Simulation summary

Formula & Case & Method & Effective coordination number of silicon & Average length of bonds to Si [Å] & Effective coordination number of nitrogen & Average length of bonds to N [Å] \\
\hline
ZB Al$_{0.75}$Sc$_{0.25}$N containing 4.17% magnesium and 4.17% silicon (cation basis) & cell and ions relaxed to zero stress, single Al$_{32}$Sc$_{12}$Si$_{2}$Mg$_{2}$N$_{48}$ SQS cell & r²SCAN+rVV10 & 4.0 & 1.789 & 3.8 & 1.930 \\